Computed values

GaInZnO$_{4}$ (R3m, No. 160), B substituting for Ga (BGa), chemically ordered cell, 1E20 defects/cc, each of charge +2, B relaxes away from the substitutional site, carrier scattering of phonons omitted, direction-averaged
functional: PBEsol (partly with r2SCAN force constants) + T-matrix and Boltzmann transport
remark: the same calculation in r2SCAN missed its lab check on dopants that give free carriers; the defect's scattering is probably a little low; the real, disordered material conducts heat much less well
lattice thermal conductivity κ$_{L}$ at 200 K: 23.5 W m⁻¹ K⁻¹
lattice thermal conductivity κ$_{L}$ at 400 K: 12.0 W m⁻¹ K⁻¹
lattice thermal conductivity κ$_{L}$ at 600 K: 8.13 W m⁻¹ K⁻¹

zinc blende GeSi (F$\bar{4}$3m, No. 216), Se substituting for Ge (SeGe), ordered structure, +2 charge state, defect concentration 1×10²⁰ cm⁻³, electron-phonon scattering neglected
functional: HSE06 (partly with r2SCAN force constants) + T-matrix and Boltzmann transport
remark: the same calculation in r2SCAN missed its lab check on dopants that give free carriers; from a small supercell, whose images affect the defect strongly; the real, disordered material conducts heat much less well
lattice thermal conductivity κ$_{L}$ at 200 K: 144 W m⁻¹ K⁻¹
lattice thermal conductivity κ$_{L}$ at 400 K: 77.9 W m⁻¹ K⁻¹
lattice thermal conductivity κ$_{L}$ at 600 K: 53.8 W m⁻¹ K⁻¹

zinc-blende GaAs (F-43m), Mg on Ga's site, charge -1, no free-carrier scattering, 1e20 defects/cm³
functional: PBEsol (partly with r2SCAN force constants) + T-matrix and Boltzmann transport
remark: the same calculation in r2SCAN missed its lab check on dopants that give free carriers; the defect's scattering is probably a little low
lattice thermal conductivity κ$_{L}$ at 200 K: 37.7 W m⁻¹ K⁻¹
lattice thermal conductivity κ$_{L}$ at 400 K: 19.8 W m⁻¹ K⁻¹
lattice thermal conductivity κ$_{L}$ at 600 K: 13.2 W m⁻¹ K⁻¹

ZB InP, N substituting for P (NP), charge state 0, 1×10²⁰ defects per cm³
functional: r2SCAN + T-matrix and Boltzmann transport
remark: this method missed its lab check
lattice thermal conductivity κ$_{L}$ at 200 K: 61.0 W m⁻¹ K⁻¹
lattice thermal conductivity κ$_{L}$ at 400 K: 30.7 W m⁻¹ K⁻¹
lattice thermal conductivity κ$_{L}$ at 600 K: 19.3 W m⁻¹ K⁻¹

beta-SiC, As in an interstitial position ($\mathrm{As_{i}}$), defect charge +5, concentration 1e20 cm⁻³, carrier-phonon scattering not included
functional: r2SCAN + T-matrix and Boltzmann transport
remark: this method missed its lab check on dopants that give free carriers; the defect's scattering is probably a little low; may not be converged in the phonon mesh
lattice thermal conductivity κ$_{L}$ at 200 K: 278 W m⁻¹ K⁻¹
lattice thermal conductivity κ$_{L}$ at 400 K: 151 W m⁻¹ K⁻¹
lattice thermal conductivity κ$_{L}$ at 600 K: 109 W m⁻¹ K⁻¹

β-Si3N4 (P63/m), interstitial O, neutral, 1e20 defects/cm³, averaged over directions
functional: r2SCAN + T-matrix and Boltzmann transport
remark: this method missed its lab check; this method makes the pure crystal's conductivity far too high
lattice thermal conductivity κ$_{L}$ at 200 K: 216 W m⁻¹ K⁻¹
lattice thermal conductivity κ$_{L}$ at 400 K: 99.3 W m⁻¹ K⁻¹
lattice thermal conductivity κ$_{L}$ at 600 K: 65.2 W m⁻¹ K⁻¹

C (Fd$\bar{3}$m, No. 227), substitutional Ti (TiC), charge state 0, 1×10²⁰ defects per cm³
functional: r2SCAN + T-matrix and Boltzmann transport
remark: this method missed its lab check
lattice thermal conductivity κ$_{L}$ at 200 K: 1040 W m⁻¹ K⁻¹
lattice thermal conductivity κ$_{L}$ at 400 K: 444 W m⁻¹ K⁻¹
lattice thermal conductivity κ$_{L}$ at 600 K: 377 W m⁻¹ K⁻¹

B3 AlSb
functional: PBEsol (partly with r2SCAN force constants) + Boltzmann transport (3- and 4-phonon and isotope scattering)
remark: only informally compared with measurements
lattice thermal conductivity κ$_{L}$ at 200 K: 68.7 W m⁻¹ K⁻¹
lattice thermal conductivity κ$_{L}$ at 300 K: 40.8 W m⁻¹ K⁻¹
lattice thermal conductivity κ$_{L}$ at 400 K: 28.1 W m⁻¹ K⁻¹
lattice thermal conductivity κ$_{L}$ at 600 K: 16.7 W m⁻¹ K⁻¹
observed: thermal conductivity = 0.56 W/(cm K), or 56 W/(m K) (zincblende, 300 K)

wurtzite AlN, Gd substituting for Al (GdAl), direction-averaged, at a neutral defect density of 1e20 cm^-3
functional: HSE06 (partly with r2SCAN force constants) + T-matrix and Boltzmann transport
remark: the same calculation in r2SCAN missed its lab check
lattice thermal conductivity κ$_{L}$ at 200 K: 142 W m⁻¹ K⁻¹
lattice thermal conductivity κ$_{L}$ at 400 K: 93.6 W m⁻¹ K⁻¹
lattice thermal conductivity κ$_{L}$ at 600 K: 69.5 W m⁻¹ K⁻¹

zinc blende GaP (F$\bar{4}$3m, No. 216), H substituting for P (HP), 1×10²⁰ cm⁻³ defects in the +2 charge state, H displaced from the lattice site on relaxation, without phonon–carrier scattering
functional: r2SCAN + T-matrix and Boltzmann transport
remark: this method missed its lab check on dopants that give free carriers; the defect's scattering is probably a little low; rough, as an atom is too loosely held to be harmonic
lattice thermal conductivity κ$_{L}$ at 200 K: 33.0 W m⁻¹ K⁻¹
lattice thermal conductivity κ$_{L}$ at 400 K: 19.6 W m⁻¹ K⁻¹
lattice thermal conductivity κ$_{L}$ at 600 K: 14.5 W m⁻¹ K⁻¹

zinc blende AlAs, Sb substituting for As (SbAs), charge state 0, 1×10²⁰ defects per cm³
functional: r2SCAN + T-matrix and Boltzmann transport
remark: this method missed its lab check
lattice thermal conductivity κ$_{L}$ at 200 K: 72.3 W m⁻¹ K⁻¹
lattice thermal conductivity κ$_{L}$ at 400 K: 39.8 W m⁻¹ K⁻¹
lattice thermal conductivity κ$_{L}$ at 600 K: 27.5 W m⁻¹ K⁻¹

diamond cubic Si (Fd$\bar{3}$m, No. 227), substitutional Hf (HfSi), charge q = 0, with off-site relaxation of Hf, n$_{def}$ = 1×10²⁰ cm⁻³
functional: r2SCAN + T-matrix and Boltzmann transport
remark: this method missed its lab check
lattice thermal conductivity κ$_{L}$ at 200 K: 52.8 W m⁻¹ K⁻¹
lattice thermal conductivity κ$_{L}$ at 400 K: 35.3 W m⁻¹ K⁻¹
lattice thermal conductivity κ$_{L}$ at 600 K: 27.6 W m⁻¹ K⁻¹

α-Ga$_{2}$O$_{3}$, As substituting for Ga (AsGa), q = +2, defect density 1×10²⁰ cm⁻³, without phonon-carrier scattering, orientational average
functional: PBEsol (partly with r2SCAN force constants) + T-matrix and Boltzmann transport
remark: the same calculation in r2SCAN missed its lab check on dopants that give free carriers; the defect's scattering is probably a little low
lattice thermal conductivity κ$_{L}$ at 200 K: 23.9 W m⁻¹ K⁻¹
lattice thermal conductivity κ$_{L}$ at 400 K: 10.5 W m⁻¹ K⁻¹
lattice thermal conductivity κ$_{L}$ at 600 K: 6.89 W m⁻¹ K⁻¹

BN (F-43m), Si on B's site, charge +1, no free-carrier scattering, 1e20 defects/cm³
functional: PBEsol (partly with r2SCAN force constants) + T-matrix and Boltzmann transport
remark: the same calculation in r2SCAN missed its lab check on dopants that give free carriers; the defect's scattering is probably a little low
lattice thermal conductivity κ$_{L}$ at 200 K: 1030 W m⁻¹ K⁻¹
lattice thermal conductivity κ$_{L}$ at 400 K: 407 W m⁻¹ K⁻¹
lattice thermal conductivity κ$_{L}$ at 600 K: 312 W m⁻¹ K⁻¹

hexagonal GaN, Br substituting for N (BrN), q = +2, defect density 1×10²⁰ cm⁻³, without phonon-carrier scattering, orientational average
functional: r2SCAN + T-matrix and Boltzmann transport
remark: this method missed its lab check on dopants that give free carriers; the defect's scattering is probably a little low
lattice thermal conductivity κ$_{L}$ at 200 K: 145 W m⁻¹ K⁻¹
lattice thermal conductivity κ$_{L}$ at 400 K: 77.0 W m⁻¹ K⁻¹
lattice thermal conductivity κ$_{L}$ at 600 K: 56.1 W m⁻¹ K⁻¹

diamond-cubic Ge, substitutional Au (AuGe), defect charge -1, concentration 1e20 cm⁻³, carrier-phonon scattering not included
functional: r2SCAN + T-matrix and Boltzmann transport
remark: this method missed its lab check on dopants that give free carriers; rough, as its electronic state depends on the k-points; sensitive to a small gap between the defect's levels
lattice thermal conductivity κ$_{L}$ at 200 K: 27.0 W m⁻¹ K⁻¹
lattice thermal conductivity κ$_{L}$ at 400 K: 17.8 W m⁻¹ K⁻¹
lattice thermal conductivity κ$_{L}$ at 600 K: 13.5 W m⁻¹ K⁻¹

MgO (Fm-3m), Au on Mg's site, charge +1, 2 unpaired electrons, no free-carrier scattering, 1e20 defects/cm³
functional: PBEsol (partly with r2SCAN force constants) + T-matrix and Boltzmann transport
remark: the same calculation in r2SCAN missed its lab check on dopants that give free carriers; the defect's scattering is probably a little low; leaves out scattering by the defect's spin or reorientation
lattice thermal conductivity κ$_{L}$ at 200 K: 49.7 W m⁻¹ K⁻¹
lattice thermal conductivity κ$_{L}$ at 400 K: 29.2 W m⁻¹ K⁻¹
lattice thermal conductivity κ$_{L}$ at 600 K: 19.7 W m⁻¹ K⁻¹

wurtzite ZnO (P6$_{3}$mc, No. 186), La substituting for Zn (LaZn), q = +1, defect density 1×10²⁰ cm⁻³, without phonon-carrier scattering, orientational average
functional: r2SCAN + T-matrix and Boltzmann transport
remark: this method missed its lab check on dopants that give free carriers; the defect's scattering is probably a little low
lattice thermal conductivity κ$_{L}$ at 200 K: 35.9 W m⁻¹ K⁻¹
lattice thermal conductivity κ$_{L}$ at 400 K: 20.2 W m⁻¹ K⁻¹
lattice thermal conductivity κ$_{L}$ at 600 K: 13.8 W m⁻¹ K⁻¹

wurtzite BeO (P63mc), Hf on Be's site, charge +2, no free-carrier scattering, 1e20 defects/cm³, averaged over directions
functional: r2SCAN + T-matrix and Boltzmann transport
remark: this method missed its lab check on dopants that give free carriers; the defect's scattering is probably a little low; rough, as an atom is too loosely held to be harmonic
lattice thermal conductivity κ$_{L}$ at 200 K: 126 W m⁻¹ K⁻¹
lattice thermal conductivity κ$_{L}$ at 400 K: 106 W m⁻¹ K⁻¹
lattice thermal conductivity κ$_{L}$ at 600 K: 80.4 W m⁻¹ K⁻¹

cubic In$_{2}$O$_{3}$, Cu in an interstitial position ($\mathrm{Cu_{i}}$), defect charge +1, concentration 1e20 cm⁻³, carrier-phonon scattering not included
functional: HSE06 (partly with r2SCAN force constants) + T-matrix and Boltzmann transport
remark: the same calculation in r2SCAN missed its lab check on dopants that give free carriers; the defect's scattering is probably a little low
lattice thermal conductivity κ$_{L}$ at 200 K: 11.1 W m⁻¹ K⁻¹
lattice thermal conductivity κ$_{L}$ at 400 K: 6.42 W m⁻¹ K⁻¹
lattice thermal conductivity κ$_{L}$ at 600 K: 4.78 W m⁻¹ K⁻¹

cubic BP, C in an interstitial position ($\mathrm{C_{i}}$), q = +1, 1 unpaired spin, defect density 1e20 cm⁻³, without phonon-carrier scattering
functional: r2SCAN + T-matrix and Boltzmann transport
remark: this method missed its lab check on dopants that give free carriers; leaves out scattering by the defect's spin or reorientation
lattice thermal conductivity κ$_{L}$ at 200 K: 320 W m⁻¹ K⁻¹
lattice thermal conductivity κ$_{L}$ at 400 K: 148 W m⁻¹ K⁻¹
lattice thermal conductivity κ$_{L}$ at 600 K: 104 W m⁻¹ K⁻¹

α-Al$_{2}$O$_{3}$ (R$\bar{3}$c, No. 167), Mo substituting for Al (MoAl), q = +3, defect density 1×10²⁰ cm⁻³, without phonon-carrier scattering, orientational average
functional: HSE06 (partly with r2SCAN force constants) + T-matrix and Boltzmann transport
remark: the same calculation in r2SCAN missed its lab check on dopants that give free carriers; the defect's scattering is probably a little low; may not be converged in the phonon mesh
lattice thermal conductivity κ$_{L}$ at 200 K: 39.1 W m⁻¹ K⁻¹
lattice thermal conductivity κ$_{L}$ at 400 K: 19.1 W m⁻¹ K⁻¹
lattice thermal conductivity κ$_{L}$ at 600 K: 13.4 W m⁻¹ K⁻¹